LAK on r²SCAN geometries run on amorphous InGaZnO4 (a-InGaZnO4), O atom (bonded to 2 In and 2 Ga at 1.98 to 2.22 Å), defect-free, melt-quenched sample 4 (remark: such values missed their lab check; a learned potential made the glass; the sign means little, as η is near 1) finished: nuclear quadrupole coupling constant C_Q of ¹⁷O = -1.21 MHz